HSE06 (relaxed in HSE06) gives interstitial H in amorphous In2O3 (in cells of 150 atoms) (150-atom model no. 4) (remark: a learned potential made the glass; not checked against measurements; the RPA puts such levels lower in energy) a (+1/-1) transition level below the conduction band minimum (most stable site for each charge state, hydride only for charge -1) of -1.53 eV and a CTL (+1/-1) depth from the CBM, most stable site at each charge of -0.93 eV.

harmonic transition-state theory on RPBE//rev-vdW-DF2 predicts that the reaction Al(CH₃CH(CH₂)CH₃)3* → Al(CH₃CH(CH₂)CH₃)2* + CH₃CH(CH₂)CH₃* on Al-terminated NiAl(100) (remark: the reactant is unbound in this method, so this means little) has a log10 of the forward rate constant in s⁻¹ at 200 °C of 12.9, a log10 of the forward rate constant in s⁻¹ at 300 °C of 12.9 and a log10 of the forward rate constant in s⁻¹ at 400 °C of 12.9.

rev-vdW-DF2 on r²SCAN+rVV10 geometries predicts that one H2 molecule in amorphous GeO2 (at one cell's lowest site, centred 2.89 Å from the nearest atom of the undisturbed glass, closest contact H to O 2.75 Å) (remark: not checked against measurements; a learned potential made the glass) has an energy of solution from the gas phase (negative if energetically favourable) of -0.13 eV.

scalar-relativistic r²SCAN predicts that the Hf + Tl system (two neutral atoms in free space) (lowest potential curve found, separated-atom asymptote set to zero) (remark: not checked against measurements; lacks spin-orbit coupling, which matters here) has an interatomic potential at 2 Å of 4.544 eV, an interatomic potential at 2.2 Å of 1.170 eV, an interatomic potential at 2.4 Å of -0.461 eV and an interatomic potential at 2.6 Å of -1.180 eV.

HSE06 on r²SCAN geometries predicts that an In atom (bonded to 4 O; 3.95 Å from the defect) at an O vacancy (charge +2; the missing O was bonded to 3 In and 1 Ga; nearest metals In at 2.2 Å, In at 2.3 Å, In at 2.5 Å, Ga at 2.6 Å and Ga at 3.1 Å) in In-Ga-Zn oxide (amorphous, 2:1:3 metal atomic ratio) (remark: such values missed their lab check, which had only other elements; a learned potential made the glass) has a C_Q(¹¹⁵In) of 291 MHz.

PBEsol gives Si diffusion along the Σ3 (112)[1-10] symmetric tilt grain boundary in bcc Mo (remark: the same calculation in r2SCAN missed its lab check) an Em(Si_Mo–V_Mo) along [1-10] of 1.38 eV, an Em(Si_Mo–V_Mo) along [11-1] of 1.30 eV, a Si interstitial/interstitialcy migration energy, [1-10] direction of 1.27 eV and a Si interstitial/interstitialcy migration energy, [11-1] direction of 1.34 eV.

r²SCAN+rVV10//rev-vdW-DF2 predicts that NO on the (111) face of iridium precovered by N,N′-dimethylacetamidinate at 2.5 per nm² (1.61 nm² cell, Me-amd: N,N'-dimethylacetamidinate) (remark: the same calculation in rev-vdW-DF2 missed its lab check on clean surfaces; the clean surface's cell may differ in width) has a change in adsorbate binding energy from the clean surface (positive = weakened, negative = strengthened) of -0.26 eV.

harmonic transition-state theory on RPBE//rev-vdW-DF2 gives the surface reaction Rh(CH₂CHCH₂)₃_ads → Rh(CH₂CHCH₂)₂(CH₂CHCH)_ads + H_ads on Rh(111) with 7.6 × 10¹⁴ cm⁻² of preadsorbed CO (cell cross-section 1.57 nm^2) (remark: an adsorbed state may be short-lived; may be too fast, as any rise to the separated fragments isn't counted; the reactant is unbound in this method, so this means little) a log10 of the forward rate constant in s⁻¹ at 200 °C of 6.2, a log10 of the forward rate constant in s⁻¹ at 300 °C of 7.5 and a log10 of the forward rate constant in s⁻¹ at 400 °C of 8.3.

detailed balance with unit sticking on r²SCAN+rVV10//rev-vdW-DF2 gives CH₃N(CH₃)CHCH₂ on Al-terminated Ni₂Al₃(10-11) (remark: the same calculation in rev-vdW-DF2 missed its lab check on binding energies) a log10 k_des (s⁻¹) at 200 °C of -5.8, a log10 k_des (s⁻¹) at 300 °C of -1.5 and a log10 k_des (s⁻¹) at 400 °C of 1.6.

HSE06 on r²SCAN geometries predicts that an O atom (bonded to 3 In and 1 Ga; 3.56 Å from the defect) at an O vacancy (charge 0; the missing O was bonded to 4 In; nearest metals In at 1.8 Å, In at 2.1 Å, In at 2.3 Å, In at 2.7 Å and Ga at 3.7 Å) in amorphous In-Ga-O with In:Ga = 2:1 (remark: such values missed their lab check; a learned potential made the glass) has a ¹⁷O quadrupole coupling C_Q (eQV_zz/h) of -2.70 MHz.

RPBE on rescaled r²SCAN geometries gives a free-standing [110] nanowire (d = 0.42 nm) of tantalum nitride (TaN) [Fm-3m] (modeled as a periodic Ta₂N₂ cell of 4 atoms) (remark: not checked against measurements) a formation energy per atom relative to the parent bulk crystal at 0 K of 1.376 eV/atom and an energy relative to bulk, normalised to the nominal surface area (T = 0 K) of 2.12 J m⁻².

HSE06 on r²SCAN geometries predicts that a Ga atom (bonded to 4 O; to 5 O without the defect; 2.04 Å from the defect) at an O vacancy (charge 0; the missing O was bonded to 2 In and 2 Ga; nearest metals In at 2.0 Å, Ga at 2.0 Å, Ga at 2.4 Å, In at 2.9 Å and In at 3.4 Å) in amorphous In-Ga-O with In:Ga = 1:1 (remark: such values missed their lab check; a learned potential made the glass) has a ⁷¹Ga quadrupolar coupling constant C_Q of 14.6 MHz.

r²SCAN+rVV10 predicts that the HBr adsorbate on a (111) diamond face whose top carbon atoms each carry one hydrogen atom (coverage 1.14 × 10¹⁴ cm⁻², molecular state) has a closest nonbonded H···H contact between adsorbate and surface of 1.93 Å and a largest change in bromine-hydrogen bond length on adsorption of 0.006 Å.

rev-vdW-DF2 predicts that Al(CH₃)₂Cl* on RuAl(100) (Al-terminated) with 13.0 F per nm² pre-adsorbed (cell cross-section 1.07 nm^2) (remark: the surface itself rearranges; the layer rearranges into a higher form than its reference, and a lower one may exist; an adsorbed state may be short-lived) has a Bader charge on the adsorbate (net) of 0.08 e, a ΔΦ_ads of -1.11 eV and an upper end of the adsorbate's harmonic vibrational spectrum of 3041 cm^-1.

PBEsol on HSE06 geometries predicts that Ga_{Zr}–Si_{Zr} in monoclinic zirconium dioxide [P2₁/c] (charge 0, spin 1/2, about C1 symmetry, nucleus: O with 1 Si at 1.66 Å and 2 Zr at 2.22 to 2.80 Å, 2.13 Å from the atom with the most spin) (remark: a lower, rearranged state exists) has an isotropic ¹⁷O hyperfine constant A_iso of -51.4 MHz, an anisotropic ¹⁷O hyperfine coupling constant b (A∥ = a + 2b) of -59.3 MHz, a ¹⁷O NQCC of 5.42 MHz and a ∫(ρ↑ − ρ↓) dV over the atom's Voronoi cell of 0.371 electrons.

rev-vdW-DF2//r²SCAN+rVV10 gives the etch step (*Ge)2GeI2 + I2(g) → (*Ge)GeI3 + *GeI (I2 breaking the Ge-Ge back bond; once the site has reacted with 1 HI) on Ge(111) capped by a monolayer of H, one on each topmost Ge (1.25 nm^2 surface supercell) (remark: not checked against measurements) a pre-reaction adsorption energy, negative for a bound state of -0.62 eV.